formula  symmetry  case  functional  remark  result
β-Ga2O3  #12  nearest-neighbor N_O–Cl_O pair, charge +1, spin 1/2, on the O site with 3 Ga at a mean 1.91 Å and the O site with 3 Ga at a mean 1.87 Å, about C1 symmetry, nucleus: Ga with 4 O at 1.82 to 1.88 Å, 3.4 Å from the atom with the most spin  DD-PBE0 on HSE06 geometries  -  quadrupole coupling eQVzz/h of ⁶⁹Ga 18.2 MHz; net spin on the atom (in its Voronoi cell) -0.001 electrons
GaN  -  Sr_Ga defect, charge 0, spin 1/2, about Cs symmetry, nucleus: Ga with 4 N at 1.92 to 1.98 Å, 1.98 Å from the atom with the most spin  DFT-HSE06  -  quadrupole coupling eQVzz/h of ⁶⁹Ga 26.9 MHz; field-gradient asymmetry η 0.41; net spin on the atom (in its Voronoi cell) -0.005 electrons; net s spin on the atom (in its PAW sphere) -0.004 electrons; net p spin on the atom (in its PAW sphere) -0.011 electrons; net d spin on the atom (in its PAW sphere) 0.008 electrons
InGaZnO4  #10  V_O defect, Ga and Zn ordered in rows, charge +1, spin 1/2, on the O site with 3 In and 1 Zn at a mean 2.12 Å, about Cs symmetry, nucleus: Ga with 5 O at 1.86 to 2.13 Å, 3.59 Å from the atom with the most spin, mean of 2 alike  DD-PBE0 on HSE06 geometries  this charge is never the stable one  quadrupole coupling eQVzz/h of ⁶⁹Ga 15.0 MHz; net spin on the atom (in its Voronoi cell) 0.005 electrons
alpha-Al2O3  -  nearest-neighbor Ga_Al–Ga_Al pair, charge -1, spin 1/2, about C1 symmetry, nucleus: Ga with 6 O at 1.86 to 2.12 Å, part of the defect, 2.85 Å from the atom with the most spin  DFT-HSE06  this charge is never the stable one  quadrupole coupling eQVzz/h of ⁶⁹Ga 10.1 MHz; field-gradient asymmetry η 0.44; net spin on the atom (in its Voronoi cell) 0.001 electrons; net s spin on the atom (in its PAW sphere) 0.001 electrons; net p spin on the atom (in its PAW sphere) -0.001 electrons; net d spin on the atom (in its PAW sphere) -0.001 electrons
cubic In2O3  -  nearest-neighbor F_i–Ga_In pair, charge 0, spin 1/2, on the In site with 6 O at a mean 2.18 Å, about C1 symmetry, nucleus: Ga with 6 O at 1.93 to 2.12 Å, part of the defect, 1.95 Å from the atom with the most spin  PBEsol on HSE06 geometries  -  quadrupole coupling eQVzz/h of ⁶⁹Ga -21.8 MHz; net spin on the atom (in its Voronoi cell) -0.006 electrons
wurtzite ZnO  P63mc  Cu on Zn's site next to Ga on Zn's site, charge +1, spin 1/2, about C1 symmetry, nucleus: Ga with 4 O at 1.84 to 1.87 Å, part of the defect, 3.37 Å from the atom with the most spin  r²SCAN on HSE06 geometries  -  quadrupole coupling eQVzz/h of ⁶⁹Ga -7.39 MHz; net spin on the atom (in its Voronoi cell) 0.000 electrons
4H-SiC  -  nearest-neighbor Ga_Si–C_Si pair, 4H polytype, charge 0, spin 1/2, on the hexagonal site of Si and the quasi-cubic site of Si, about Cs symmetry, nucleus: Ga with 4 C at 1.97 to 2.20 Å, part of the defect, 2.2 Å from the atom with the most spin  DD-PBE0 on HSE06 geometries  -  quadrupole coupling eQVzz/h of ⁶⁹Ga 54.4 MHz; net spin on the atom (in its Voronoi cell) 0.050 electrons